First-principles data

CaNi2Ga2 (I4/mmm) by r2SCAN meta-GGA -> EFG tensor eigenvalue Vzz for Ca -1.22 ×10²¹ V/m², EFG asymmetry parameter η at the Ca site 0.00, magnitude of the Ca quadrupole coupling constant 1.21 MHz, frequency of the uppermost Ca NQR line 0.258 MHz, EFG tensor eigenvalue Vzz for Ni -2.12 ×10²¹ V/m², EFG asymmetry parameter η at the Ni site 0.00
Y2OsB6 (Pbam) by r2SCAN meta-GGA -> interband ε2 averaged over 800–2500 nm 11
Gd5O4(TeO3)2I3 (C2/m) by r2SCAN meta-GGA -> mean atoms-in-molecules (AIM) basin volume for Gd 15.2 Å^3, mean atoms-in-molecules (AIM) basin volume for Te 19.5 Å^3, mean atoms-in-molecules (AIM) basin volume for I 43.4 Å^3, mean atoms-in-molecules (AIM) basin volume for O 14.0 Å^3
SrScPd (P4/nmm) by r2SCAN meta-GGA -> EFG tensor eigenvalue Vzz for Sr -0.38 ×10²¹ V/m², EFG asymmetry parameter η at the Sr site 0.00, magnitude of the Sr quadrupole coupling constant 2.77 MHz, frequency of the uppermost Sr NQR line 0.462 MHz, EFG tensor eigenvalue Vzz for Sc 1.76 ×10²¹ V/m², EFG asymmetry parameter η at the Sc site 0.00
Sr2Pt2Au (C2/c) by r2SCAN meta-GGA -> mean atoms-in-molecules (AIM) basin volume for Sr 18.5 Å^3, mean atoms-in-molecules (AIM) basin volume for Pt 26.9 Å^3, mean atoms-in-molecules (AIM) basin volume for Au 27.8 Å^3
SrYAgCl6 (P-31c) by r²SCAN+rVV10 -> E_f -2.3 eV atom⁻¹
SbAs (R-3m) by r²SCAN+rVV10 -> interband part of Im ε(ω) at a photon energy of 3 eV 28, interband part of Im ε(ω) at a photon energy of 5 eV 6.0
Ba5Cr3O12F (P63) by r²SCAN+U -> onset of opposite-spin states below the top of the valence band 2.42 eV, E_CBM(opposite spin) − E_CBM 0.83 eV
La3Pt4Cu2 (C2/m) by r2SCAN meta-GGA -> ε1 at 633 nm 10, ε2 at 633 nm 18
LaCeMg2Hg4 (R-3m) by r2SCAN meta-GGA -> net spin moment 0.0 μB/atom
Zr3Ti3CoAs2 (P-62m) by r2SCAN meta-GGA -> unscreened Drude plasma energy 2.76 eV, minimum unscreened plasma energy over polarizations 1.83 eV, position of the lowest plasmon resonance 18.18 eV, solar absorptance at zero transmittance 45 %, daylight transmittance of a 10 nm film 28 %, spectral extent of optical hyperbolicity 0.00 eV
K2NpBr2Cl4 (I4/mmm) by r²SCAN+U -> magnitude of ms(Np) with SOC 2.73 μB